Calculated properties

Within HSE, the neutral Cu self-interstitial (Cu(i)) in orthorhombic Cs1 Cu1 Se2 Zn1 [Cmme, #67] (vs. pure elements, 30 atoms/cell) (remark: doubtful: it includes the strain energy of another functional's geometry) is found to have a defect formation energy of 2.03 eV.
monoclinic As3 Be2 P1 Sn2 [C2, #5] was studied in HLE17 (remark: doubtful), where its mean electron mass equals 0.26 m_e.
The (10-11) surface plane of hexagonal Mn2 Te3 [P63/mcm, #193] (6.1 Å thick) was studied in GGA-PBEsol, where its mean distance to the nearest neighbour equals 2.607 Å, its distance between the film's outermost nuclei equals 5.337 Å and its shortest distance between two atoms equals 2.568 Å.
NiCu3Al2 [C2/m] was studied in PBEsol+DMFT, where its largest lasting moment of a d shell in the paramagnet equals 0.213 μB, its largest instantaneous moment of a d shell equals 0.996 μB and its mass enhancement of the quasiparticles equals 1.503.
The (100) surface of NaAuI3 [C2/m] (11.0 Å film) was studied in TPSS, where its electron affinity equals 5.13 eV.
The (101) surface of V8Mo [I4/mmm] (11.3 Å film) was studied in MACE-MPA-0 (machine-learned potential), where its surface energy equals 2.78 J/m2.
Within r²SCAN, the (100) surface of GdCoSi3 [I4mm] (6.0 Å film) is found to have a work function of 4.17 eV.
The (100) surface of Ti5WGe2Si2 [Cmmm] (7.1 Å film) was studied in HSE, where its density of states within about 0.2 eV of the Fermi level equals 0.555 states/eV per atom.
orthorhombic Ca1 Ir1 Pt1 Sn4 Sr1 [Amm2, #38] was studied in GGA-PBEsol, where its energy of formation equals -0.69 eV/atom.
A thin (010)-oriented layer of Ag1 In1 S3 Ti1 (roughly 8 angstroms thick, using the ordered phase's crystallographic axes, outermost indium atoms replaced by lithium) was studied in HSE, where its calculated band gap equals 0.78 eV.
The (100) surface plane of tetragonal Al1 Ir4 [I4/m, #87] (9.0 Å thick) was studied in GGA-PBEsol, where its work function equals 4.94 eV.
Within mBEEF, the (110) surface plane of tetragonal Ag1 Cu1 La2 [P4/mmm, #123] (13.1 Å thick) is found to have a work function of 2.83 eV.
A thin (110)-oriented layer of Al3 Cu4 W1 (≈8 Å thick, Al → Ir substitution at the outermost Al sites) was studied in r²SCAN, where its density of states within about 0.2 eV of the Fermi level equals 0.525 states/eV per atom.
Within r²SCAN, the (100) surface of Sn2SiGe2 [C2/m] (9.4 Å film) is found to have a calculated band gap of 0.00 eV.
Within SG4, Zn2Cd4S5Se [P1] is found to have a volume of 23.3 Å³/atom.
Within HSE, orthorhombic Al2 La1 Si1 Sn1 [Cmcm, #63] is found to have a volume of 22.1 Å³/atom.
Within r²SCAN, orthorhombic C1 Ga2 Ta4 [Pbam, #55] is found to have a volume of 15.7 Å³/atom.
The (100) surface plane of orthorhombic barium zinc oxysulfide (BaZnOS) [Pca21, #29] (9.4 Å thick) was studied in SevenNet-l3i5 (machine-learned potential), where its surface energy equals 0.32 J/m2.
Se-site As (As(Se)) in a sheet of vanadium diselenide (VSe2) (1 in every 24 substituted) was studied in r²SCAN, where its net spin moment of the cell equals 13 μB and its largest spin moment on one atom equals 1.170 μB.
Within r²SCAN+rVV10, N-site P (P(N)) in cubic In1 N1 Ni3 [Pm-3m, #221] (14.3% P-doped) is found to have a density of states within about 0.4 eV of the Fermi level of 0.405 states/eV per atom.
A thin (110)-oriented layer of Cu2 La1 Sb1 Sn1 (thickness ≈ 9 Å, indexed as {100} in the underlying tetragonal cell) was studied in GGA-PBEsol, where its lattice constant a equals 4.429 Å, its lattice constant b equals 10.62 Å, its mean distance to the nearest neighbour equals 2.677 Å and its height between the outermost atoms equals 7.204 Å.
Within HISS, Zn-site Cd (Cd(Zn)) in monoclinic Ba2 Cl2 O2 Zn1 [C2/m, #12] (1 in every 6 substituted) is found to have a calculated widest gap near the Fermi level of 6.173 eV and a calculated gap between filled and empty levels of 6.173 eV.
Hf-site Zr (Zr(Hf)) in hexagonal Hf3 N1 [P6322, #182] (1 in every 18 substituted) was studied in HSE, where its density of states within about 0.4 eV of the Fermi level equals 0.282 states/eV per atom.
The (110) surface plane of monoclinic Co2 La6 N1 [C2/m, #12] (7.5 Å thick) was studied in r²SCAN, where its mean distance to the nearest neighbour equals 2.424 Å, its distance between the film's outermost nuclei equals 5.792 Å and its shortest distance between two atoms equals 2.233 Å.
Within DD-RSH-CAM, P-site Ge (Ge(P)) in tetragonal O8 P1 V1 Y2 [I-4m2, #119] (1 in every 4 substituted) is found to have a calculated widest gap near the Fermi level of 4.553 eV, a calculated gap between filled and empty levels of 1.836 eV, a net spin moment of the cell of 1 μB and a largest spin moment on one atom of 0.256 μB.
A neutral P vacancy defect (Vac(P)) (site 4 of 4) in trigonal B3 P2 Sb1 [P3m1, #156] (vs. pure elements, 48 atoms/cell) was studied in HSE (remark: doubtful: it includes the strain energy of another functional's geometry), where its defect formation energy equals 4.20 eV.
Within HSEsol, the (110) surface of Ti2Al3 [P4/m] (4.4 Å film) is found to have a density of states within about 0.2 eV of the Fermi level of 0.557 states/eV per atom.
Within r²SCAN, a neutral Sb antisite on the S site (Sb(S)) in monoclinic Ba4 S2 Sb1 [P21/m, #11] (28 atoms per supercell) is found to have a mean outward shift of the defect site's first shell of neighbours of 0.151 Å and a largest shift of a host atom of 0.365 Å.
Within TPSS, trigonal Al8 Y1 Zr3 [P3m1, #156] is found to have a density of states within about 0.4 eV of the Fermi level of 0.420 states/eV per atom.
Within GGA-PBEsol, a (010) film of Hf5TaC6 (about 15 Å thick ({110} on the underlying cubic axes), with B for the outermost C) is found to have a work function of 4.28 eV.
Within SG4, trigonal C1 N2 Ti9 Zn3 [P-3m1, #164] is found to have a calculated band gap of 0.00 eV.
Within HSE12s, the (101) surface of Sr3Co2O4Cl2 [I4/mmm] (11.4 Å film) (remark: doubtful: the run may have ended in a false, metastable or unconverged electronic or spin state) is found to have a net moment of 0.48 μB/atom.